Computed values

## CaGa2Se4 (I422), Ga on Se's site
DD-RSH-CAM results
remark: further charges may be stable
(3+/2+) thermodynamic transition level above the valence band edge: 1.08 eV
(3+/2+) thermodynamic transition level below the conduction band edge: 2.04 eV
(2+/+) thermodynamic transition level above the valence band edge: 1.08 eV
(2+/+) thermodynamic transition level below the conduction band edge: 2.04 eV
(+/0) thermodynamic transition level above the valence band edge: 2.09 eV
donor ionization energy (+/0): 1.02 eV

## MgBaAsF (P4/nmm), As vacancy
r²SCAN with HSE06 band edges results
remark: further charges may be stable
unpaired-electron count n$_{unp}$ at a net charge of +2: 1
unpaired-electron count n$_{unp}$ at a net charge of +1: 0.00
unpaired-electron count n$_{unp}$ at a net charge of 0: 1

## Cd3ZnTe4 (P-43m), Te on Cd's site
HSE06 results
(2+/+) thermodynamic transition level above the valence band edge: 0.24 eV
(2+/+) thermodynamic transition level below the conduction band edge: 1.47 eV
(+/0) thermodynamic transition level above the valence band edge: 0.47 eV
donor ionization energy (+/0): 1.25 eV
(0/2-) thermodynamic transition level above the valence band edge: 1.47 eV
(0/2-) thermodynamic transition level below the conduction band edge: 0.25 eV

## melilite-type MgBa$_2$Si$_2$O$_7$
r²SCAN with HSE06 band edges results
remark: only lower bounds
n-type Fermi-level limit below the conduction band edge: 0.20 eV

## fergusonite LaNbO4 (C2/c), Cl on O's site, site 8f at 0.24 0.47 0.18
HSE06 results
remark: further charges may be stable
(+/0) thermodynamic transition level above the valence band edge: 3.98 eV
donor ionization energy (+/0): 1.38 eV

## Ni$_2$MgCa$_2$(011) (Immm), outermost layer a half-occupied layer of Mg, subsurface CaNi
r2SCAN results
direction-averaged surface stress (tensile positive): 0.7 N/m

## cubic ZnS, Sb at the S position
r²SCAN with HSE06 band edges results
unpaired-electron count n$_{unp}$ at a net charge of +1: 2
unpaired-electron count n$_{unp}$ at a net charge of 0: 1
unpaired-electron count n$_{unp}$ at a net charge of -1: 0.00

## HP2-SiS$_2$(100) (P2$_1$/c), outermost layer 2 S, subsurface Si, from the bulk band edges
HSE06 results
electron affinity χ: 3.86 eV

## C10H12Cl2CuN4O2 (P-1), neutral C vacancy, site 2i at 0.08 0.16 0.7, C-rich
r²SCAN+rVV10 results
formation energy without structural relaxation: 7.55 eV
change in total magnetization: 0.0 μ_B

## Lu$_2$Ge$_2$O$_7$ (P$\bar{1}$), H interstitial
r²SCAN with HSE06 band edges results
(+/-) thermodynamic transition level above the valence band edge: 3.64 eV
(+/-) thermodynamic transition level below the conduction band edge: 1.66 eV

## Mo$_3$BaO$_{10}$(10$\bar{1}$) (P2$_1$/c), outermost layer 2 O, subsurface O, Mo, MoO, O, a half-occupied layer of O, Ba, O, Mo, 2 O, O, 2 O, O and Mo, pattern: 1 of 2 that end so
r2SCAN results
γ$_{surf}$: 0.35 J m-2

## Pt$_2$Y$_5$Sb(001) (I4/mcm), outermost layer Sb, subsurface 2 Y
r2SCAN results
work function φ: 4.46 eV

## Al$_2$SrSe$_4$ (Cccm), Mg at the Al position
r²SCAN+rVV10 with HSE06 band edges results
ZPL position for electron capture by a center of charge 0: 3.32 eV
relaxation energy E$_{rel}$ (electron capture, initial charge 0): 0.69 eV
mean phonon energy of the q → q − 1 electron-capture transition with q = 0: 25 meV
Huang–Rhys factor (lower bound) for electron capture in the 0 charge state: 27.5
classical energy barrier to non-radiative electron capture by the defect in charge state 0: 2.49 eV
photoluminescence peak energy for radiative recombination of a conduction-band electron with the defect in charge state 0: 2.63 eV

## Sr(SCN)2 (C2/c), Cl on S's site
HSE06 results
(+/-) thermodynamic transition level above the valence band edge: 1.66 eV
(+/-) thermodynamic transition level below the conduction band edge: 3.35 eV

## polar orthorhombic HfO$_2$ (Pca2$_1$), La at the Hf position adjacent to La at the Hf position
HSE06 results
remark: the host may rearrange around La_Hf–La_Hf(+2); the host may rearrange around La_Hf(+1)
complex binding energy for ($\mathrm{La_{Hf}}$–$\mathrm{La_{Hf}}$)[2+] from $\mathrm{La_{Hf}}$[+] + $\mathrm{La_{Hf}}$[+] (isolated defects minus complex): 0.42 eV

## Mg$_2$Ca$_2$GeSi (P4mm)
r²SCAN with HSE06 band edges results
p-type pinning level above the valence band edge: -0.78 eV
n-type Fermi-level limit below the conduction band edge: -0.56 eV